Au₂MgSi₂Sr (P-3m1) was studied in r2SCAN meta-GGA, where its density of states within about 0.2 eV of the Fermi level equals 0.352 states/eV per atom.